Simulation summary

compound & symmetry & system & theory & remark & result \\
\hline
CClN & I4mm & at 3 GPa & rVV10 & - & directionally averaged hole effective mass (harmonic mean) 1.210 m0 \\
h-ZrRuP & P$\bar{6}$2m, no. 189 & -0.5% (11$\bar{2}$0) biaxial strain & LDA & doubtful: the average over energy may be far from the value at the Fermi level itself, and can even change the other way & density of states within about 0.2 eV of the Fermi energy 0.641 states/eV per atom \\
C$_2$H$_6$Cd & P2$_1$/c, no. 14 & - & HSE06+D3 & - & calculated band gap E$_g$ 4.87 eV \\
V2MoZrN4 & P-6m2 & - & HSE06 & - & elastic stiffness constant C$_{33}$ 649.5 GPa; elastic stiffness constant C$_{44}$ 208.3 GPa; isotropic Poisson ratio (VRH) 0.272; longitudinal wave speed c$_L$ in a polycrystal 8.709 km s⁻¹; transverse elastic wave velocity in the polycrystal 4.872 km s⁻¹; Debye temperature (elastic) 757.3 K \\
ordered GaSe$_{0.75}$S$_{0.25}$ & P6$_3$mc, no. 186 & ε = +2.4% along [1$\bar{1}$00], all other strain components zero & HSE06+D3(BJ) & - & calculated band gap E$_g$ 1.74 eV \\
Ru$_7$Al$_3$ & C2/m, no. 12 & - & r2SCAN & - & a-axis length 12.53 Å; lattice parameter b 4.318 Å; c-axis length 5.196 Å; crystal density 9.614 g cm⁻³; mean nearest-neighbor separation 2.552 Å; β (conventional cell) 104.4 degrees \\
BaCdAu2As2 & P-3m1 & - & EV93 & - & density of states within about 0.2 eV of the Fermi energy 0.257 states/eV per atom \\
Sc$_7$Ni$_2$Te$_2$ & Imm2, no. 44 & uniaxial [100] strain of -1.5% & r2SCAN & - & atomic volume 21.4 Å³ per atom \\